First-principles data

1. substitutional S at the Mo site 4.6 Å below the Si-terminated (10-11) surface of hexagonal MoSi2, S relaxes off the site: BEEF-vdW on rescaled rev-vdW-DF2 geometries (remark: the same calculation in rev-vdW-DF2 missed its lab check on pure metals) substitutional formation energy E_f (μ_S from gaseous H2S minus H2, μ_Mo from bulk solid Mo) 4.22 eV
2. Sc_Ti in TiSi(210) (Si/Ti-terminated, site depth 3.1 Å), axes b < c < a: r2SCAN+rVV10 on rescaled rev-vdW-DF2 geometries (remark: the same calculation in rev-vdW-DF2 missed its lab check on pure metals) substitution energy of Sc for Ti relative to bulk Sc and bulk Ti 0.19 eV, energy change on moving the impurity to this site from an equivalent site 5.1 Å below the surface -0.07 eV